{"compound": "3C-SiC", "space_group": "F-43m", "system": "P on C's site, charge +1, no free-carrier scattering, 1e20 defects/cm³", "method": "r2SCAN + T-matrix and Boltzmann transport", "remark": "this method missed its lab check on dopants that give free carriers; the defect's scattering is probably a little low", "average phonon-defect scattering rate at 2 THz due to force-constant changes only [ns⁻¹]": 0.024, "average phonon-defect scattering rate at 3 THz due to force-constant changes only [ns⁻¹]": 0.15, "average phonon-defect scattering rate at 4 THz due to force-constant changes only [ns⁻¹]": 0.59, "average phonon-defect scattering rate at 6 THz due to force-constant changes only [ns⁻¹]": 4.8, "average phonon-defect scattering rate at 8 THz due to force-constant changes only [ns⁻¹]": 45, "average phonon-defect scattering rate at 12 THz due to force-constant changes only [ns⁻¹]": 49}